DFT results

formula, space group, system, theory, remark, result
low-density amorphous InGaZnO4 (5.24 g/cm³), -, "Zn atom (neighbours O at 1.94, 1.96 and 1.97 Å; nearest metal Ga at 2.81 Å; 2.0 Å from the defect) at an O vacancy (charge +1; the missing O was bonded to 1 In, 1 Ga and 1 Zn; nearest metals Ga at 1.5 Å, Zn at 2.0 Å, In at 2.4 Å, Zn at 3.0 Å and In at 3.6 Å)", r²SCAN, not checked against measurements; a learned potential made the glass; the isotropic part lacks core polarization; this form is never the stable one in HSE06, isotropic ⁶⁷Zn hyperfine coupling constant 121 MHz; zinc-67 principal hyperfine parameter A of smallest magnitude 110 MHz; principal ⁶⁷Zn HFCC (middle in magnitude) 119 MHz; largest-magnitude principal value of the ⁶⁷Zn hyperfine tensor 136 MHz
a bilayer of α-In2Se3-type Ga2S3 (fourfold side down) in AbBcA BcCaB stacking, -, "sites lettered from the bottom, anions in capitals", optB86b-vdW, not checked against measurements; sensitive to the choice of valence shells, interlayer separation measured between the facing planes of atoms 3.071 Å
indium mononitride, "P6_3mc, No. 186", "1/3[1-100](0001) slip, glide set, electron-doped to 2×10²⁰ e⁻/cm³", r²SCAN, -, magnitude of the slip displacement vector 2.048 Å
gas-phase dissociation TiCl4(OMe2) → TiCl3(OMe2) + Cl, -, -, r2SCAN-D4//ωB97X-D3(BJ), not checked against measurements, 0 K bond dissociation energy 3.50 eV